Task: estimate the LDA result for AlB2-type ScB2 (P6/mmm).
Answer: DOS near E_F (about ±0.2 eV) 0.320 states/eV per atom and average Fermi velocity 5.896 10⁵ m/s